First-principles data

intergranular diffusion of Re along the Σ5 (310)[001] symmetrical tilt boundary in fcc Rh
functional: r2SCAN meta-GGA
remark: this method missed its lab check
Q ∥ [001] (incl. any defect formation): 1.58 eV
Q ∥ [1-30] (incl. any defect formation): 2.00 eV